DFT results

Q: What does r2SCAN with spin–orbit coupling give for Ra3Hf2O7 (I4/mmm)?
A: The r2SCAN gap with SOC is 4.07 eV.

Task: estimate the r2SCAN+rVV10 result for Cs2GeP2 (Ibam).
Answer: distance to the convex hull 0.0 meV atom⁻¹, cohesive energy per atom 3.08 eV atom⁻¹ and D_calc 3.96 g cm⁻³

Task: estimate the r²SCAN result for Sc11Fe4 (Fm-3m).
Answer: mean Bader atomic volume of scandium 14.3 Å3 and mean Bader atomic volume of iron 35.7 Å3

Q: What does r2SCAN+rVV10 give for Sr3As2 (strontium arsenide) (Pnma)?
A: The average net Bader charge per Sr atom is 1.37 e and the average net Bader charge per As atom is -2.05 e.